According to PBEsol ΔSCF on r²SCAN+rVV10 geometries, a C atom (bonded to 3 H and N; one of 8 alike) of intact adsorbed Zr(NMe2)4 on dehydrated amorphous SiO2 with strained, exposed Si sites and 1.4 free OH/nm² (adsorbed at an areal density of 0.69/nm²) (remark: its lab check passed, but had no case like this; one small patch, and a learned potential made the glass; the surface is metastable, as it has a lower form) has a C 1s core ionization energy (relative to the vacuum level of the surface with no adsorbate, calibrated using one experimental peak) of 291.64 eV.